First-principles data

A complex of a Mn-for-Ga substitution and a F-for-N substitution (Mn_{Ga}–F_{N}) in GaN (q = +2, point group Cs) was studied in DFT-r2SCAN, where its ⟨d(F–Ga)⟩ over 3 Ga neighbors of the defect F equals 2.163 angstrom and its total magnetic moment (spin contribution) equals 4 μB.